DFT results

With PBEsol, we obtain for Al on the Si sublattice at the Σ3 (112)[1-10] symmetric tilt GB of CaF2-type CoSi2 (one solute atom per 1.04 nm²) (remark: not checked against measurements) a solute binding energy at the most stable site relative to a substitutional site in bulk CoSi2, negative if bound of -0.49 eV.